Calculated properties

| crystal | space group | method | result |
|---|---|---|---|
| Ni3PtSi4 | Pmm2 | r2SCAN | mean interband ε2 from 800 to 2500 nm 24 |
| CoNi3Pt4 | I4/mmm | r2SCAN | calculated band gap with spin-orbit coupling 0.00 eV |